DFT results

1. K2NaLiSe2 (space group P-4m2): r²SCAN κl,avg (300 K) 1.403 W m-1 K-1, basal-plane (⊥ c) lattice thermal conductivity at room temperature 1.532 W m-1 K-1, c-axis lattice thermal conductivity at room temperature 1.145 W m-1 K-1, orientation-averaged phonon thermal conductivity at room temperature for isotopically pure material 1.415 W m-1 K-1